Crystal & Symmetry & Case & Theory & Remark & Result \\
\hline
2H-MoS$_2$ & P6$_3$/mmc & nickel at an interstitial site ($\mathrm{Ni_{i}}$) & the study of a defect in HSE06 (with r²SCAN+rVV10's lattice and size correction) & - & donor ionisation energy E$_C$ − E$_D$ calculated with HSE06 0.97 eV; HSE06 energy separation between the deepest defect level and the nearest band edge 0.49 eV \\
ordered ZnTe$_{0.5}$Se$_{0.5}$ & R3m & substitutional silicon on the zinc site ($\mathrm{Si_{Zn}}$) & the study of a defect in HSE06 (with r²SCAN's lattice and size correction) & - & donor ionisation energy E$_C$ − E$_D$ calculated with HSE06 0.72 eV; HSE06 energy separation between the deepest defect level and the nearest band edge 0.72 eV \\
kesterite Cu$_2$BeSnSe$_4$ & - & nickel at an interstitial site ($\mathrm{Ni_{i}}$) & the study of a defect in HSE06 (with r²SCAN's lattice and size correction) & - & donor ionisation energy E$_C$ − E$_D$ calculated with HSE06 0.44 eV; HSE06 energy separation between the deepest defect level and the nearest band edge 0.44 eV \\
ordered In$_{0.75}$Ga$_{0.25}$Sb & I$\bar{4}$2m & phosphorus at an interstitial site ($\mathrm{P_{i}}$) & a hydrogen-like model (on r²SCAN+rVV10's band mass) & a hydrogen-like estimate & donor ionisation energy E$_C$ − E$_D$ calculated with HSE06 0.00 eV; HSE06 energy separation between the deepest defect level and the nearest band edge 0.00 eV \\
zincite (ZnO) & - & substitutional nickel on the zinc site ($\mathrm{Ni_{Zn}}$) & the study of a defect in HSE06 (with r²SCAN's lattice and size correction) & - & donor ionisation energy E$_C$ − E$_D$ calculated with HSE06 1.57 eV; HSE06 energy separation between the deepest defect level and the nearest band edge 0.96 eV \\
Bi$_4$As$_2$Se$_3$ & P$\bar{3}$m1 & substitutional zirconium on the bismuth site ($\mathrm{Zr_{Bi}}$) & a hydrogen-like model (on r²SCAN+rVV10's band mass) & a hydrogen-like estimate & donor ionisation energy E$_C$ − E$_D$ calculated with HSE06 0.00 eV; HSE06 energy separation between the deepest defect level and the nearest band edge 0.00 eV \\
PbS & Cmcm & native lead interstitial ($\mathrm{Pb_{i}}$) & the study of a defect in HSE06 (with r²SCAN+rVV10's lattice and size correction) & - & donor ionisation energy E$_C$ − E$_D$ calculated with HSE06 0.35 eV; HSE06 energy separation between the deepest defect level and the nearest band edge 0.38 eV \\
ordered ZnSn$_{0.5}$Si$_{0.5}$As$_2$ & I$\bar{4}$ & substitutional bismuth on the tin site ($\mathrm{Bi_{Sn}}$) & the study of a defect in HSE06 (with r²SCAN's lattice and size correction) & - & donor ionisation energy E$_C$ − E$_D$ calculated with HSE06 0.65 eV; defect acceptor ionization energy E$_A$ − E$_V$ calculated with HSE06 1.20 eV; HSE06 energy separation between the deepest defect level and the nearest band edge 0.65 eV \\